Simulation summary

TlNaS (space group P4/nmm)
functional: rev-vdW-DF2
E$_{f}$: -0.7 eV/atom

CdGaAsS (space group R3m)
functional: PET-OMAD-S+D3(BJ) (machine-learned potential)
E$_{f}$: -0.5 eV/atom